Computed values

Q: What does HISS give for CaNi4O8 in R-3m (-1% uniaxial strain along [0001])?
A: The magnetic moment is 0.2 μ_B/atom.

Task: estimate the r²SCAN+SOC result for MnPb2 in I4/mcm (on the lattice of MnSn2).
Answer: magnetic moment 1.2 μ_B/atom

Task: estimate the HISS result for La2FeAlO6 in I4/m ((001) plane strained biaxially by -1.5%) (remark: not the ground state).
Answer: magnetic moment 0.5 μ_B/atom

Task: estimate the r²SCAN+rVV10 result for FeGa2O4 in P-3m1.
Answer: magnetic moment 0.6 μ_B/atom

Q: What does TASK give for Mn2GeS4 in I-42m?
A: The magnetic moment is 0.0 μ_B/atom.

Task: estimate the PBEsol+SOC result for CeAu2In in Fm-3m.
Answer: magnetic moment 0.1 μ_B/atom

Q: What does optB86b-vdW give for Sr2FeO2Cl2 in I4/mmm?
A: The magnetic moment is 0.5 μ_B/atom.

Task: estimate the LAK result for MnHfSb2 in P-3m1.
Answer: magnetic moment 1.1 μ_B/atom

Task: estimate the HSE06 hybrid DFT result for W2Co6AlCu3 in I4mm (remark: doubtful: the cell isn't fully relaxed).
Answer: magnetic moment 0.9 μ_B/atom

Q: What does HSE06 hybrid DFT give for FeB in Cmcm ((001) plane strained biaxially by +2.4%) (remark: doubtful: the cells may be in different spin or electronic states, so their differences needn't come from the stated change)?
A: The magnetic moment is 1.4 μ_B/atom.
In the lab, unstrained FeB (Pnma) shows a saturation moment per atom of 0.56 μB (extrapolated to 0 K).

Task: estimate the r²SCAN+rVV10 result for Rb4RuO4 in C2/m.
Answer: magnetic moment 0.2 μ_B/atom

Task: estimate the HSE06 hybrid DFT result for ScVO3 in R3c.
Answer: magnetic moment 0.4 μ_B/atom